Simulation summary

- two-atom system of uncharged Os and Ir in free space, spin treatment: unrestricted, state: lowest found: scalar-relativistic MP2 (remark: unlike r2SCAN's) net number of unpaired spins at a separation of 1.2 Å 1, net number of unpaired spins at a separation of 1.8 Å 1
- two-atom system of uncharged Lu and Re in free space, spin treatment: unrestricted, state: lowest found: scalar-relativistic Hartree-Fock (remark: unlike r2SCAN's) net number of unpaired spins at a separation of 0.45 Å 4, net number of unpaired spins at a separation of 0.5 Å 2, net number of unpaired spins at a separation of 1.6 Å 2, net number of unpaired spins at a separation of 1.8 Å 4, net number of unpaired spins at a separation of 2 Å 4